First-principles data

With HSEsol, we obtain for VCo intermetallic (#221) a volume of 12 Å³/atom.
Calculations on ordered Mg0.5Cd0.5S0.5Te0.5 (#156) with optPBE-vdW yield a volume of 30 Å³/atom.
With r2SCAN+rVV10, we obtain for Ti4GePN2 (P-6m2) a volume of 12 Å³/atom.
With PET-OMat-S+D3(BJ) (machine-learned potential), we obtain for ordered HgTeSe1.5S0.5 (#8) (under biaxial strain of +0.75% in the (001) plane) a volume of 26 Å³/atom.